Simulation summary

Ac2La4O8IBr (space group I4/mmm) | SevenNet-l3i5 (machine-learned potential) | formation energy -3.27 eV/atom
PtNiZn3 (space group C2/c), (110) surface, 8.2 Å film | HSE06 hybrid DFT | work function 4.37 eV
Mg$_3$BN$_3$ (space group No. 123), Sr-on-Mg substitution (4-fold site), 1 out of 12 | HSE06 hybrid DFT (remark: doubtful: it includes the strain energy of another functional's geometry) | substitution energy 2.16 eV
zircon-type EuCrO$_4$, (100)-oriented surface, 10.9-Å-thick slab | HSE06 hybrid DFT | largest spin moment on one atom 6.054 μB